Computed values

[r²SCAN] BaPd(IO3)4 [P1] (remark: signs depend on the cell's orientation): d31 coefficient = 1.8 pC/N, d32 coefficient = 2.6 pC/N, d33 coefficient = 24.2 pC/N, d34 coefficient = -18.3 pC/N, d35 coefficient = -51.2 pC/N, d36 coefficient = 7.9 pC/N
[r²SCAN] GdYV2O8 [I-4m2], at 600 K: frequency at which the normalised accumulated lattice thermal conductivity for 100 nm crystallites reaches 50% = 75 cm-1, frequency at which the normalised accumulated lattice thermal conductivity for 100 nm crystallites reaches 90% = 315 cm-1
[r²SCAN] TlAgV2O6 [C2/c]: total (electronic + ionic) dielectric constant = 11.0
[HSE] Ag2Cr2SnS6 [C2/m]: electronic part of the relative permittivity (εel) = 6.36, n = 2.52, birefringence Δn = 0.270, below-bandgap Fresnel reflectance = 0.187, high-frequency polarizability α∞ = 37.6 Å³ per formula unit
[r²SCAN with spin–orbit coupling] delta-Sb2Te (remark: The undoped crystal's own electrons and holes change the coefficient by 10 μV/K or more up to 10¹⁹ per cm³ at 300 K, up to 10²⁰ at 600 K and up to 10²⁰ at 900 K, and the second set's often at heavier doping and lower temperature too. Those values, of which some even have their sign reversed, hang on the gap, and on giving electrons and holes the same relaxation time. r2SCAN usually makes a gap too narrow): intrinsic Saa(300 K) = 62 μV K⁻¹, intrinsic Saa(600 K) = 25 μV K⁻¹, intrinsic Saa(900 K) = -1 μV K⁻¹, Seebeck coefficient Sc of the undoped material at 300 K = -31 μV K⁻¹, Seebeck coefficient Sc of the undoped material at 600 K = -27 μV K⁻¹, Seebeck coefficient Sc of the undoped material at 900 K = -30 μV K⁻¹
[r²SCAN+rVV10] BaGa2Te4 [P4/nbm], at 300 K: lattice contribution to the thermal conductivity along a within one grain of size 100 nm = 1.0 W m⁻¹ K⁻¹, phonon thermal conductivity in the b direction inside one 100 nm grain = 1.0 W m⁻¹ K⁻¹, κL ∥ c (within one 100 nm grain) = 1.8 W m⁻¹ K⁻¹
[r²SCAN+U and HSE06] MgMn4O8 [Pc]: electronic part of the relative permittivity (εel) = 4.88, ionic permittivity = 6.40, n = 2.21, birefringence Δn = 0.194, below-bandgap Fresnel reflectance = 0.142, high-frequency polarizability α∞ = 19.3 Å³ per formula unit
[r²SCAN with spin–orbit coupling] Rb3PtH5 [P4/mbm], n-type conduction: maximum power factor divided by relaxation time at 300 K = 16 ×10¹⁰ W/(m K² s), maximum power factor divided by relaxation time at 600 K = 30 ×10¹⁰ W/(m K² s), maximum power factor divided by relaxation time at 900 K = 38 ×10¹⁰ W/(m K² s)
[r²SCAN with spin–orbit coupling] YAgF4 [P4/mmm], n-type conduction: thermopower S with 1e+18 carriers/cm³ at 900 K = -566 μV K⁻¹, thermopower S with 1e+19 carriers/cm³ at 900 K = -369 μV K⁻¹, thermopower S with 1e+20 carriers/cm³ at 900 K = -182 μV K⁻¹
[r²SCAN] SrTa2O6 [Pnma]: formation energy from the elements = -3.30 eV atom⁻¹
[r²SCAN] Cu6SnWSe8 [F-43m], at 300 K: phonon frequency below which 50% of the heat is carried = 26 cm-1, phonon frequency below which 90% of the heat is carried = 45 cm-1
[r²SCAN] NaSr3Be3(BO3)3F4 [R3m]: computed Eg^dir = 5.69 eV
[HSE06 with spin–orbit coupling] KSe3 [C2], n-type conduction: thermopower S with 1e+18 carriers/cm³ at 900 K = -661 μV K⁻¹, thermopower S with 1e+19 carriers/cm³ at 900 K = -483 μV K⁻¹, thermopower S with 1e+20 carriers/cm³ at 900 K = -291 μV K⁻¹, thermopower S with 1e+21 carriers/cm³ at 900 K = -114 μV K⁻¹
[r²SCAN] mercury difluoride [Fm-3m] (remark: without LO-TO splitting): highest-frequency Γ mode without LO–TO splitting = 243 cm-1
[r²SCAN] Ca2NbO3N [Cmc2_1]: position of the strongest Raman peak = 381 cm-1, area percentage of the strongest Raman peak = 23, scattering efficiency of the strongest Raman line = 440 ×10⁻⁹ per cm per sr, Raman scattering efficiency integrated over the whole spectrum = 1900 ×10⁻⁹ per cm per sr, average electronic dielectric constant = 4.46
[r²SCAN+rVV10] NaBa3TaS6 [R-3c], at 300 K: frequency at which the normalised accumulated lattice thermal conductivity for 100 nm crystallites reaches 50% = 44 cm-1, frequency at which the normalised accumulated lattice thermal conductivity for 100 nm crystallites reaches 90% = 109 cm-1